Calculations on Al₃₁CuAs₃₁I (space group R3m, rhombohedral) with r2SCANh yield a total magnetic moment per atom of 0.0 μ_B/atom.

With r2SCAN+rVV10, we obtain for YBi2Te4 (space group R-3m) a total magnetic moment per atom of 0.0 μ_B/atom.

Calculations on NaSr₄GdYAlB₆O₁₈ (space group P1, triclinic) with r²SCAN (remark: the magnetic order is undecided) yield a total magnetic moment per atom of 0.2 μ_B/atom.

With r2SCAN+rVV10, we obtain for Ta₄SeS (space group P4mm, tetragonal) a total magnetic moment per atom of 0.0 μ_B/atom.

With r2SCAN+D3, we obtain for KH₂N₃O₉ (space group P1, triclinic) a total magnetic moment per atom of 0.0 μ_B/atom.

Calculations on Re₃B (space group Cmcm, orthorhombic) with r²SCAN yield a total magnetic moment per atom of 0.0 μ_B/atom.

With r2SCAN+rVV10, we obtain for In7P5Te3 (space group R3m) a total magnetic moment per atom of 0.0 μ_B/atom.

Calculations on GeSi₅ (space group Cmc2₁, orthorhombic) with HSE06+D3 yield a total magnetic moment per atom of 0.0 μ_B/atom.

With r2SCAN+rVV10, we obtain for YAsTe (space group Pnma, orthorhombic) a total magnetic moment per atom of 0.0 μ_B/atom.

When RuSrO3 (orthorhombic perovskite, Pnma) is measured, the saturation moment per atom is 0.28 μB. Calculations on RuSrO₃ (space group R-3, rhombohedral) with r²SCAN (remark: the magnetic order is undecided) yield a total magnetic moment per atom of 0.0 μ_B/atom.

Calculations on PbSrSeS (space group P4/mmm, tetragonal) with r2SCAN+rVV10 yield a total magnetic moment per atom of 0.0 μ_B/atom.

As measured, Fe3C (cementite, Pnma) has a saturation moment per atom of 1.2 μB (291 K, average per Fe atom at 18 C). With r²SCAN, we obtain for Fe3C (space group P6322) a total magnetic moment per atom of 1.7 μ_B/atom.

With r²SCAN, we obtain for SmLa₃Si₄O₅N₆ (space group P2₁3, cubic) (remark: 4f moments left out) a total magnetic moment per atom of 0.0 μ_B/atom.

Calculations on Ti2CoAl3 (space group R-3m) with r²SCAN yield a total magnetic moment per atom of 0.5 μ_B/atom.

With r2SCAN+rVV10, we obtain for ZrBeTe (space group P-3m1, trigonal) a total magnetic moment per atom of 0.0 μ_B/atom.

With r²SCAN, we obtain for Ga₅V₅O₂₀·H₂O (space group P1, triclinic) a total magnetic moment per atom of 0.0 μ_B/atom.

Calculations on SnOsTaHf (space group P4/nmm, tetragonal) with r²SCAN yield a total magnetic moment per atom of 0.0 μ_B/atom.

With r²SCAN, we obtain for AlBe₂CN (space group P6₃/mmc, hexagonal) a total magnetic moment per atom of 0.0 μ_B/atom.

Calculations on AlGa₂InHg₂S₈ (space group C2, monoclinic) with HSE06+D3 yield a total magnetic moment per atom of 0.0 μ_B/atom.

With r²SCAN, we obtain for PtPd₂Ta (space group I4/mmm, tetragonal) a total magnetic moment per atom of 0.0 μ_B/atom.

With r²SCAN, we obtain for Al₂AuRu (space group P4/mmm, tetragonal) a total magnetic moment per atom of 0.0 μ_B/atom.

With r²SCAN, we obtain for KNaBa4C12H7 (space group P3m1) a total magnetic moment per atom of 0.0 μ_B/atom.

With r²SCAN, we obtain for TiHfF₆ (space group Fm-3m, cubic) a total magnetic moment per atom of 0.0 μ_B/atom.

Calculations on Ti2O3 (space group Immm) with HSE06 yield a total magnetic moment per atom of 0.0 μ_B/atom.